Calculated properties

Calculations on substitutional indium complexed with substitutional boron in c-silicon (charge -1, spin 1/2, about C3v symmetry, nucleus: Si with 4 Si at 2.35 to 2.36 Å, 6.25 Å from the atom with the most spin, mean of 3 alike) with r²SCAN on HSE06 geometries (remark: the isotropic part lacks core polarization) yield an isotropic ²⁹Si hyperfine parameter A_iso of -7.06 MHz and an A_dip(²⁹Si) (A∥ = A_iso + 2A_dip) of -2.90 MHz.